{"formula": "MgO2", "sg": "Pa-3", "case": "(110) facet, outermost layer O, subsurface Mg2O2, from the bulk band edges", "xc": "r²SCAN", "EA [eV]": 1.78}
{"formula": "O4SiTi", "sg": "F-43m", "case": "(100) facet, outermost layer half a plane of O, subsurface Ti, from the bulk band edges", "xc": "r²SCAN", "EA [eV]": 3.16}
{"formula": "BaSb2O6", "sg": "P-31m", "case": "(10-11) surface, ending in 2 O over Sb, from the bulk band edges", "xc": "HSE06", "EA [eV]": 3.67}
{"formula": "BIN2Sr2", "sg": "P21/m", "case": "(001) facet, outermost layer N, subsurface B, from the bulk band edges", "xc": "r²SCAN", "EA [eV]": 1.55}
{"formula": "calcium-ferrite-type CaGa2O4", "sg": "Pnma", "case": "(001) facet, outermost layer O, subsurface O and 2 Ga, from the bulk band edges", "xc": "HSE06", "EA [eV]": 1.20}
{"formula": "F6K2Ti", "sg": "P-3m1", "case": "(01-11) facet, outermost layer 2 F, subsurface F, from the bulk band edges", "xc": "r²SCAN", "EA [eV]": 3.95}
{"formula": "CaCrCuS3", "sg": "P21/m", "case": "(100) facet, outermost layer Cu, subsurface S, from the bulk band edges", "xc": "HSE06", "EA [eV]": 3.93}
{"formula": "MoS8W3", "sg": "P-6m2", "case": "(0001) facet, outermost layer S, subsurface W, S, S, W, S, S and Mo, from the bulk band edges", "xc": "r2SCAN+rVV10", "EA [eV]": 4.37}
{"formula": "AgO5SnV", "sg": "C2/c", "case": "(100) facet, outermost layer O, subsurface O and AgSnVO, from the bulk band edges", "xc": "r²SCAN", "EA [eV]": 4.92}
{"formula": "CdC6O4Cl2·3H2O", "sg": "C2/c", "case": "(010) facet, outermost layer 2 H, subsurface half a plane of O4H4 and 2 Cl, from the bulk band edges", "xc": "r2SCAN+rVV10", "EA [eV]": 4.12}
{"formula": "InLaO6Te", "sg": "P-31c", "case": "(10-10) facet, outermost layer In (out of InTeO2), subsurface 2 O, TeO2 (out of InTeO2) and 2 O, from the bulk band edges", "xc": "HSE06", "EA [eV]": 2.44}
{"formula": "P5Tl", "sg": "Pmc21", "case": "(010) facet, outermost layer Tl, subsurface P, from the bulk band edges", "xc": "HSE06", "EA [eV]": 3.26}
{"formula": "BaO3Ti", "sg": "Amm2", "case": "(100) facet, outermost layer half a plane of BaO, subsurface TiO2, from the bulk band edges", "measured": "BaO3Ti (phase not stated): electron affinity 3.82 eV (conduction band minimum relative to vacuum)", "xc": "HSE06", "EA [eV]": 1.04}
{"formula": "MgSe2Zn", "sg": "R3m", "case": "(10-14) facet, outermost layer half a plane of MgZn, subsurface 2 Se, from the bulk band edges", "xc": "HSE06", "EA [eV]": 3.55}
{"formula": "InLiO7P2", "sg": "P21", "case": "(001) facet, outermost layer half a plane of O, subsurface PO, half a plane of O and O, from the bulk band edges", "xc": "HSE06", "EA [eV]": 5.12}
{"formula": "In2Te5", "sg": "C2/m", "case": "(10-1) facet, outermost layer half a plane of Te, subsurface Te and Te, from the bulk band edges", "xc": "HSE06", "EA [eV]": 4.08}
{"formula": "tilasite (AsCaFMgO4)", "case": "(110) facet, outermost layer O, subsurface CaAsO, from the bulk band edges", "xc": "HSE06", "EA [eV]": 2.33}
{"formula": "weberite-type NbO7Pr3", "case": "(001) facet, outermost layer 2 O, subsurface PrNb, from the bulk band edges", "xc": "HSE06", "remark": "4f levels left out", "EA [eV]": 2.44}
{"formula": "calcium titanate-type Al2MgO4", "case": "(130) facet, outermost layer MgO, subsurface 2 O, from the bulk band edges", "xc": "HSE06", "EA [eV]": -0.51}
{"formula": "Cu2ZnSiSe2S2", "sg": "C2", "case": "(110) surface, ending in half a plane of Zn over S, from the bulk band edges", "xc": "r²SCAN", "EA [eV]": 3.97}
{"formula": "AgFSeSr", "sg": "P4/nmm", "case": "(101) facet, outermost layer Se, subsurface AgF, from the bulk band edges", "xc": "r²SCAN", "EA [eV]": 3.90}
{"formula": "tetragonal Ruddlesden-Popper Hf2O7Sr3", "case": "(001) facet, outermost layer O, subsurface Sr, from the bulk band edges", "xc": "HSE06", "EA [eV]": 0.00}
{"formula": "O12Pb4Ti3Zr", "sg": "I4mm", "case": "(310) facet, outermost layer half a plane of O, subsurface Pb2Ti2O2, from the bulk band edges", "xc": "r²SCAN", "EA [eV]": 3.70}
{"formula": "PSb3Sn2Zn2", "sg": "C2", "case": "(100) facet, outermost layer half a plane of Sb, subsurface ZnSn, from the bulk band edges", "xc": "HSE06", "EA [eV]": 4.20}